DFT results

RPA+ on HSE06's orbitals gives Al migration by the vacancy mechanism in TiO2 (anatase, on Ti's site, paired with a vacancy of Ti, charge -5) (remark: The guest and the vacancy have formal charges of one sign, so they may repel, and be kept together only by the definition; this method missed its lab check) a diffusion barrier in the (1 0 -1) plane of 2.40 eV.